Calculated properties

1. Cr4AgZnS8 (I-4m2, No. 119), neutral silver-on-chromium antisite (Ag_Cr), 28-atom supercell, referenced to the pure elements: r²SCAN (remark: doubtful: it includes the strain energy of another functional's geometry) energy of formation 3.78 eV
2. Sc2IrCo (Fm-3m, No. 225), neutral cobalt-on-iridium antisite (Co_Ir), 32-atom supercell, referenced to the pure elements: PET-OMat-S (machine-learned potential) energy of formation 1.50 eV